r2SCAN gives Sc4SbTe3 in Cmmm a density of states N(E) averaged over approximately EF ± 0.4 eV of 0.630 states/eV per atom.